Simulation summary

## Na2TaNbO6 (R3), biaxially strained by -3% in the (0001) plane
SevenNet-0+D3(BJ) (machine-learned potential) results
lowest optical phonon at the zone centre (negative if imaginary): 107.3 cm⁻¹

## NbSiCSn (P3m1)
PET-MAD-S 1.6 (machine-learned potential) results
lowest optical phonon at the zone centre (negative if imaginary): -86.06 cm⁻¹

## GeSi5 (I-4m2), -1.5% biaxial strain in the (110) plane
GFN1-xTB (tight binding) results
lowest optical phonon at the zone centre (negative if imaginary): 93.16 cm⁻¹

## tantala (Ta2O5) (Cmmm), ε_[010] = -1%, uniaxial
DFT (PBE) results
lowest optical phonon at the zone centre (negative if imaginary): -36.33 cm⁻¹
mean electronic relative permittivity: 5.464
long-wavelength refractive index (mean over directions): 2.338
experiment: unstrained Ta2O5 (phase not stated): electronic permittivity = 4.84 (refractive index squared), refractive index = 2.28 (at 400 nm)